DFT results

DD-PBE0 on HSE06 geometries predicts that nitrogen replacing oxygen neighboring hydrogen in an interstitial position in hexagonal lanthana in #164 (charge +1, spin 1/2, on the O site with 6 La at a mean 2.73 Å, about C1 symmetry, nucleus: La with 6 O at 2.32 to 2.76 Å and 1 N at 2.80 Å, 2.8 Å from the atom with the most spin) (remark: this charge is never the stable one) has a Voronoi atomic spin population ρ of -0.005 electrons. DFT (PBEsol) predicts that Ta randomly substituted for Al in ruthenium aluminide in #221 (12% of Al sites, equivalent to 6.1 per 100 total lattice sites) has a g(E$_{F}$), electronic density of states per atom at the Fermi level of 0.73 states/(eV atom).